cubic tin(II) oxide (Fm-3m)
functional: vdW-DF-cx
ΔEf: -1.07 eV atom⁻¹
experiment: SnO (P4/nmm): formation enthalpy -285.8 kJ/mol (298 K)

cubic tungsten(VI) sulfide (Pm-3m), -2.4% biaxial strain parallel to (111)
functional: DFT-r2SCAN
remark: without LO-TO splitting
highest Γ-point phonon frequency: 401 cm-1

ZrPtS4 (P2/m), +2% uniaxial strain along [001]
functional: PBE+D3(BJ)
remark: without LO-TO splitting
highest Γ-point phonon frequency: 336 cm-1

orthorhombic TlAsI4 (Cmmm), at the lattice parameters of TlSbI4
functional: DFT-r2SCAN
theoretical bandgap energy: 0.62 eV

Fe4Co2PtNi (C2/m), +1% biaxial strain in the (001) plane
functional: DFT-PBE
DOS within ~0.2 eV of EF: 0.915 states/eV per atom
spin polarization near the Fermi level: -64.63 %
max. atomic spin moment ms: 2.673 μ_B
strain-induced change in total energy: 2.872 meV atom⁻¹
average in-plane stress (tensile positive): 3.753 GPa

KMnF3 (P4/mmm)
functional: DFT-r2SCAN
mass per unit volume: 3.427 g/cm3
average nearest-neighbor distance: 2.264 Å
⟨dNN⟩ (Mn site, 6-fold coordination): 2.091 Å
experiment: KMnF3 (perovskite, Pm-3m): density 3.42 g/cm³

rhombohedral GaIn4P3As2 (R3m)
functional: PET-MAD-S 1.6 (machine-learned potential)
volume per atom: 25.7 Å3/atom

tetragonal RuFe (P4/nmm), -1.5% biaxial strain parallel to (001)
functional: DFT-PBEsol
volume per atom: 12.0 Å3/atom